Calculated properties

monoclinic rubidium cerium yttrium sulfide Rb2CeY2S6 (C2/m, #12) by r2SCAN+rVV10 -> dNN(Ce–S) 2.73 Å, dNN(Y–S) 2.74 Å, dNN(Rb–S) 3.33 Å